Calculated properties

Compound	Space group	Case	Theory	Result
MnNi3S4	P-43m	-	optB88-vdW+SOC	density of states within about 0.2 eV of the Fermi level 0.521 states/eV per atom
TiSnS2Te2	P3m1	-	DFT-LDA	formation energy -0.6 eV per atom
SrPtTeO6	P312	-1.5% (0001) biaxial strain	GGA-PBEsol	lowest optical phonon at the zone centre (negative if imaginary) 123.4 cm⁻¹; mean electronic relative permittivity 4.378; long-wavelength refractive index (mean over directions) 2.092; birefringence (extraordinary less ordinary index) -0.405
Mg2Zn3STe4	R3m	+1.5% biaxial strain in the (11-20) plane	rev-vdW-DF2	calculated smallest direct gap 0.889 eV
ordered RbBr0.75I0.25	Cmmm	-	GGA-PBEsol	calculated band gap 3.9 eV
NbOsAs (niobium osmium arsenide)	F-43m	-	TPSSh	calculated smallest direct gap 2.044 eV
Mo-Cu-Rh compound Mo2CuRh	I4/mmm	-	r2SCAN+rVV10	calculated band gap 0.0 eV
CsIrTe2 (cesium iridium telluride)	R-3m	-	r²SCAN	hole mass (harmonic mean over directions) 0.861 m_e